Simulation summary

InLa₃O₆ (Cmc2₁, orthorhombic), Pb_In, 1 in 4 by r2SCAN+rVV10 -> ΔE_sub 2.14 eV
CaSeO3 (P21/c), H substituting for O (site 2 of 3), 1 in 24 by HSE06 -> a-axis length 6.431 angstrom, cell length b 6.825 angstrom, lattice parameter c 8.179 angstrom, mean dopant–nearest-neighbour distance 2.097 angstrom, ΔV_atom/V_atom 0.036 %
MoZrTi₂Se₇Te (Pm, monoclinic) by MACE-MPA-0 (machine-learned potential) (remark: doubtful: it includes the strain energy of another functional's geometry) -> mixing enthalpy with respect to Pm Ti₂Zr₂Se₇Te and Pm Ti₂Mo₂Se₇Te 29.92 meV atom⁻¹
AgTi₂ (I4/mmm, tetragonal) by r2SCAN+SOC -> DOS near EF (about ±0.2 eV) 0.612 states/eV per atom, mean Fermi velocity ⟨vF⟩ 3.656 10⁵ m/s
15R-SiC (R3m), W substituting for Si (site 4 of 5), 1 in 35 by r2SCAN (remark: doubtful) -> maximum site-projected spin moment 0.901 μ_B
PdRb₂F₃Br (Amm2, orthorhombic) by PBEsol (remark: doubtful) -> electron band mass 1.51 mₑ
Au₂CoMg₃ (P4/mmm, tetragonal) by SevenNet-l3i5 (machine-learned potential) (remark: doubtful: it relaxed to a cell whose proportions differ from the given one's by over 8%) -> volume 16.9 Å³/atom
CoPSe(001) slab (P2₁3, cubic), 5.5 Å film by r2SCAN+rVV10 -> workfunction 4.90 eV
InNbO4 (C2) by r2SCAN -> heat of formation -2.52 eV per atom
NiCuO₂ (C2/m, monoclinic) by EV93 -> DOS near EF (about ±0.4 eV) 0.454 states/eV per atom, spin polarization near EF 90.82 %, maximum site-projected spin moment 0.892 μ_B
Al₃CuPd₂ (P4/mmm, tetragonal) by TM (remark: doubtful: it includes the strain energy of another functional's geometry) -> heat of formation -0.63 eV per atom
Zn₇S₃Se₄ (Imm2, orthorhombic) by r2SCAN -> electron band mass 0.15 mₑ
ScBaSi(100) slab (P4/nmm, tetragonal), 9.5 Å film by r2SCAN -> γ_surf 0.86 J/m2
Ir₃Ti₂Ca(101) slab (P4/mmm, tetragonal), 8.7 Å film by PET-MAD-S 1.6 (machine-learned potential) -> γ_surf 2.41 J/m2
PtNb₄(100) slab (Fmmm, orthorhombic), 3.4 Å film by r2SCAN+SOC -> workfunction 3.70 eV
Ga₃ZnAu₄Ba₂ (C222, orthorhombic), Al_Ga (4-fold site), 1 in 9 by HSE06 -> ΔE_sub -0.02 eV
IrNb₃ (Pm3̄n, cubic), Sr_Nb, 1 in 24 by r2SCAN -> DOS near EF (about ±0.4 eV) 0.660 states/eV per atom
CrCoP (Pnma) by HSE06 -> DOS near EF (about ±0.4 eV) 0.219 states/eV per atom, spin polarization near EF -19.18 %, maximum site-projected spin moment 2.946 μ_B
VO(001) slab (P4/nmm, tetragonal), 8.9 Å film by r2SCAN (remark: doubtful: this method may have relaxed the cell to another structure than the given one) -> magnetization M 1.43 μB/atom
Cs2PtCl2Br2 (Pmm2), neutral Pt-on-Br antisite, 28-atom cell, from the pure elements by TM (remark: doubtful: it includes the strain energy of another functional's geometry) -> energy of formation 5.54 eV
Al₅PdCo₄(101) slab (P4/mmm, tetragonal), 8.3 Å film by HSE06 (remark: doubtful) -> workfunction 4.09 eV
GaPdF₆ (P1̄, triclinic), neutral V_Ga, 32-atom cell by PBEsol -> DOS near EF (about ±0.4 eV) 0.473 states/eV per atom
ZnV₄C₂S(112̄0) slab (P6̄m2, hexagonal), 7.5 Å film by r2SCAN+D3(BJ)-ATM -> workfunction 4.07 eV
LaPtAuAl5 (Imm2), (100) surface, 8.3 Å film by TM (remark: doubtful: it includes the strain energy of another functional's geometry) -> γ_surf 1.47 J/m2